Simulation summary

[r²SCAN, for one domain at 0 K] Be2PN3 [Cmc21, No. 36]: unsigned longitudinal piezoelectric modulus d in the c direction = 0.1 pC/N
[r²SCAN+rVV10] La6O6(O2)5 [C2/m]: mass density = 5.77 g/cm³, E_hull (compound itself excluded from the hull) = 62 meV atom⁻¹, crystal binding energy relative to isolated atoms = 5.79 eV atom⁻¹
[r²SCAN+U, quasi-harmonic to first order] low-temperature 2H-barium manganite: average linear thermal expansion coefficient at room temperature (r2SCAN+U) = 8.9 10⁻⁶/K, average linear CTE (300–1000 K, r2SCAN+U) = 10.0 10⁻⁶/K, r2SCAN+U Grüneisen parameter γ at room temperature = 0.85, thermal pressure coefficient (∂P/∂T)_V at room temperature (r2SCAN+U) = 1.98 MPa/K
[PBE0] alpha-gallium oxyhydroxide [Pnma, No. 62]: calculated bandgap energy = 6.20 eV [expt.: GaO(OH) (α, Pnma): optical gap = 5.27 eV (direct allowed transition, sol-gel dip-coated film on quartz, UV-VIS absorption)]
[HSE06] chalcopyrite ZnSiP2 [I-42d]: calculated smallest direct gap = 2.00 eV, mass density = 3.38 g/cm³, E_hull (compound itself excluded from the hull) = -146 meV atom⁻¹ [expt.: smallest direct gap = 2.96 eV (298 K), density = 3.393 g/cm³ (chalcopyrite, single crystal, 298 K, X-ray density)]
[r²SCAN+rVV10] CsKIn2Sb8 (cesium potassium indium antimonide) [Pmn21, No. 31]: r2SCAN Boltzmann-transport lattice thermal conductivity κl along the best-conducting direction at room temperature = 2.37 W m-1 K-1
[r2SCAN] Cs2Nd2(SeO3)(TeO3)I4 [Pm, No. 6], temperature: 300: κph ∥ c (300 K, BTE, r2SCAN) = 0.22 W m-1 K-1
[r²SCAN+rVV10] Pt3InAs (platinum indium arsenide) [P-6m2, No. 187]: mass density = 14.48 g/cm³, E_hull (compound itself excluded from the hull) = 280 meV atom⁻¹, crystal binding energy relative to isolated atoms = 5.04 eV atom⁻¹, electronic DOS g(EF) = 0.50 per eV per atom
[Ziman's formula (on r²SCAN's electron-phonon coupling, with PBEsol's spin-orbit correction)] intermetallic Y3Pd7Au2 [Cmmm, No. 65], spin-orbit: if heavy: phonon-limited TCR at room temperature (r2SCAN, including any SOC correction) = 0.354 % per K
[r2SCAN] K4BaZn6P6 [P312]: Eg(r2SCAN)/⟨me*⟩ = 2 eV/mₑ
[r²SCAN+rVV10] Pt2SiS6 [C2/m, No. 12]: formation enthalpy = -0.54 eV atom⁻¹
[PBEsol] intermetallic Ra4Pt5Cd [C2/m, No. 12]: shear modulus G = 25 GPa, Young's modulus E = 67 GPa